Simulation summary

## ordered CdS$_{0.5}$Se$_{0.5}$ in I4$_{1}$/amd, No. 141, (110)-oriented surface, 7.8 Å film
r2SCAN+SOC results
conduction band minimum below the vacuum level: 4.7 eV

## IrGe$_{4}$ in P3$_{1}$21, No. 152, point defect $\mathrm{Pd_{Ge}}$ (site 1 of 3), 1 in 24
HSE06 results
remark: doubtful: it includes the strain energy of another functional's geometry
substitutional energy: -0.3 eV

## Ba3Ti2MnO9 in P-3m1, neutral Mn-on-Ti antisite, 45-atom cell
r2SCAN results
avg. 1NN radial relaxation around the defect (+ outward, − inward): -0.028 Å

## Nb$_{2}$Mo$_{3}$S$_{7}$Se$_{3}$ in Cm, No. 8, two-dimensional structure, 1 layer
optB88-vdW results
remark: doubtful
conduction band minimum below the vacuum level: 6.0 eV

## Sb$_{3}$Te$_{2}$Se$_{2}$ in C2/m, No. 12
revTPSS results
average DOS within approximately ±0.4 eV of the Fermi level: 0.370 states/eV per atom

## SrPb$_{2}$SnO in P4/mmm, No. 123
PBEsol results
transverse sound velocity v$_{t}$ of the polycrystalline aggregate: 1.917 km s⁻¹
Debye temperature from elastic wave velocities: 217.3 K

## orthorhombic TiNbW2N4 in Amm2, No. 38, point defect O_{N} (next to 2 Nb, 1 Ti and 3 W), substitution level 1/12
HISS results
average DOS within approximately ±0.4 eV of the Fermi level: 0.287 states/eV per atom

## GeSiCSn in Pmm2, No. 25
r2SCAN+SOC results
average DOS within approximately ±0.2 eV of the Fermi level: 0.141 states/eV per atom

## PdNi$_{3}$ in C2/m, No. 12, (010)-oriented surface, 6.4 Å film
LDA results
average DOS within approximately ±0.2 eV of the Fermi level: 1.843 states/eV per atom
spin polarisation in the vicinity of the Fermi level: -77.11 %
largest on-site spin moment: 0.817 μB

## Al2PAs in P21/m
LDA results
conduction-band effective mass: 0.19 mₑ

## Sc$_{3}$Pt$_{2}$Sn$_{3}$ in P$\bar{6}$2m, No. 189
r2SCAN results
average DOS within approximately ±0.2 eV of the Fermi level: 0.441 states/eV per atom

## CoPd$_{5}$ in Cmmm, No. 65, (100)-oriented surface, 3.8 Å film
HSE06 results
average DOS within approximately ±0.2 eV of the Fermi level: 0.350 states/eV per atom
spin polarisation in the vicinity of the Fermi level: -47.26 %
largest on-site spin moment: 2.575 μB